With r2SCAN+rVV10, we obtain for Na₂Sb₅O₃(SCN)₂F₉ (P-1, no. 2) a density of states effective mass of holes of 5.8 m_0, a NV (300 K) of 3.5e+20 cm⁻³ and a ΔE(VB1–VB2) of 0.11 eV.

With r2SCAN+rVV10, we obtain for C₁₂H₁₂Br₂CdN₂O₂ (P-1, no. 2) a density of states effective mass of holes of 6.8 m_0, a NV (300 K) of 4.5e+20 cm⁻³ and a ΔE(VB1–VB2) of 0.16 eV.